crystal  space group  case  theory  result
ordered Mg₀.₂Cd₀.₄Hg₀.₄Te  Imm2, No. 44  ε_biax = +1.5% in the (001) plane  GGA-PBEsol  strain energy 1.724 meV per atom; average in-plane stress (σ_xx + σ_yy)/2 (tensile > 0) 0.555 GPa
Nb₂CN  P3̄m1, No. 164  ε_biax = +0.75% in the (101̄0) plane  PET-OMat-S (machine-learned potential)  strain energy 2.118 meV per atom; average in-plane stress (σ_xx + σ_yy)/2 (tensile > 0) 4.121 GPa
ordered Mg₀.₆Hg₀.₂Zn₀.₂S  R3m, No. 160  ε_biax = +1.5% in the (112̄0) plane  GGA-PBEsol  strain energy 2.944 meV per atom; average in-plane stress (σ_xx + σ_yy)/2 (tensile > 0) 1.461 GPa
Ga₅In₂P₇  R3m, No. 160  +4.5% strain along the [0001] axis, no transverse cell relaxation  PET-OMAD-S (machine-learned potential)  strain energy 18.91 meV per atom; uniaxial stress (tension positive) 6.068 GPa